First-principles data

| Compound | Space group | Case | Method | Remark | Result |
|---|---|---|---|---|---|
| Sr₂CaAs₂ | Ibam | - | HSE06 + spin-orbit coupling | - | 900 K conductivity-to-relaxation-time ratio (undoped) 0.00021 ×10¹⁸ per Ω m s |
| triclinic samarium borate | - | - | r2SCAN | - | rms displacement u_rms of O along [100] at T = 298 K 0.088 Å; u_rms(O) along b at 298 K 0.085 Å; root mean square atomic displacement (O, ∥ c, 298 K) 0.084 Å |
| HfFeRuSi | F4̄3m | - | r2SCAN | signs depend on the cell's orientation | piezoelectric tensor component e14 0.28 C/m2 |
| nickel carbodiimide | P6₃/mmc | at a temperature of 600 K | r2SCAN | - | upper cut-off frequency enclosing 50% of the integrated spectral thermal conductivity κ(ω) for 100 nm grains 126 cm-1; upper cut-off frequency enclosing 90% of the integrated spectral thermal conductivity κ(ω) for 100 nm grains 230 cm-1 |
| KLiMnO₂ | C2/m | - | r2SCAN+U | - | rms displacement u_rms of Mn along [100] at T = 298 K 0.084 Å; u_rms(Mn) along b at 298 K 0.100 Å; root mean square atomic displacement (Mn, ∥ c, 298 K) 0.094 Å; rms displacement u_rms of O along [100] at T = 298 K 0.111 Å; u_rms(O) along b at 298 K 0.093 Å; root mean square atomic displacement (O, ∥ c, 298 K) 0.104 Å |
| PtSnSe4 | P2/m | at 600 K | r2SCAN+rVV10 | - | κ_L along a in a single 100 nm grain 6.0 W m⁻¹ K⁻¹; lattice thermal conductivity along the b axis within a single 100 nm grain 7.1 W m⁻¹ K⁻¹; phonon thermal conductivity in the c direction inside one 100 nm grain 0.46 W m⁻¹ K⁻¹ |
| Zr3SnO4F6 | Fm-3m | - | r2SCAN | has imaginary modes | optical dielectric constant 4.22; refractive index n 2.05; optical birefringence 0.000; below-gap reflectance 0.119; electronic polarisability 20.1 Å³ per formula unit; largest ω_LO among the polar modes 638 cm-1 |
| BaAsF | Cmcm | electrons | HSE06 + spin-orbit coupling | - | thermoelectric power (TEP) at 900 K with doping of 1e+18 per cubic centimetre 0 μV K⁻¹; thermoelectric power (TEP) at 900 K with doping of 1e+19 per cubic centimetre 0 μV K⁻¹; thermoelectric power (TEP) at 900 K with doping of 1e+20 per cubic centimetre 0 μV K⁻¹; thermoelectric power (TEP) at 900 K with doping of 1e+21 per cubic centimetre 3 μV K⁻¹ |
| CuAl2Cr3S8 | R3m | at 300 K | r2SCAN | - | size of cubic forces relative to harmonic forces in per cent for classical thermal motion 16; 4ph percentage of the scattering rate of heat-carrying modes 5; tunnelling contribution as a percentage of thermal conductivity 2 |
| Ca₂ZnPN | P2₁/m | holes | HSE06 + spin-orbit coupling | - | thermoelectric power (TEP) at room temperature with doping of 1e+18 per cubic centimetre 434 μV K⁻¹; thermoelectric power (TEP) at room temperature with doping of 1e+19 per cubic centimetre 242 μV K⁻¹; thermoelectric power (TEP) at room temperature with doping of 1e+20 per cubic centimetre 91 μV K⁻¹; thermoelectric power (TEP) at room temperature with doping of 1e+21 per cubic centimetre 20 μV K⁻¹ |
| Ba3SiS5 | I4/mcm | at 300 K | r2SCAN+rVV10 | - | κ_L along a in a single 100 nm grain 0.79 W m⁻¹ K⁻¹; lattice thermal conductivity along the b axis within a single 100 nm grain 0.79 W m⁻¹ K⁻¹; phonon thermal conductivity in the c direction inside one 100 nm grain 0.85 W m⁻¹ K⁻¹ |
| Sc₃CrO₆ | R3̄ | - | r2SCAN+U | - | rms atomic displacement of scandium per Cartesian direction at 298 K 0.060 Å; rms atomic displacement of chromium per Cartesian direction at 298 K 0.055 Å; rms atomic displacement of oxygen per Cartesian direction at 298 K 0.069 Å |